Calculated properties

## MgPt5Ag2 in I4/mmm
PET-MAD-S 1.6 (machine-learned potential) results
remark: without LO-TO splitting
ω_max(Γ): 291 1/cm

## AuSb2S2 in P2_1/m, two-dimensional (2D) nanosheet, thickness 1 layer
r2SCAN+SOC results
work function φ: 5.48 eV

## PdCuZn2 in P4/mmm, Pd-site Ag (AgPd), sublattice concentration 1/8
BEEF-vdW results
ΔE_sub: 1.21 eV

## CsRbMn2Br6 in P-6m2
r2SCAN results
remark: not the ground state
mass density: 4.115 g/cm^3
average nearest-neighbor distance: 2.910 Å
lattice parameter a: 7.607 Å
lattice parameter c: 6.504 Å
mean interatomic distance between cesium and its 12 nearest neighbouring atoms: 3.881 Å
mean interatomic distance between rubidium and its 12 nearest neighbouring atoms: 3.879 Å